Simulation summary

When a vacancy of Hf in HfSiO4 (space group I41/amd) (charge 0, atom: O with 1 O at 1.49 Å and 1 Si at 1.70 Å, 1.9 Å from the defect) is calculated with HSE06 ΔSCF on r2SCAN geometries (remark: such values missed their lab check), the O 1s XPS chemical shift relative to the defect-free host is 2.07 eV.
We ran CCSD(T)//PBE0-D3(BJ) on the gas-phase reaction TiF(OH)3 → Ti(OH)3 + F and found that its bond-breaking enthalpy at 298 K is 560.3 kJ/mol.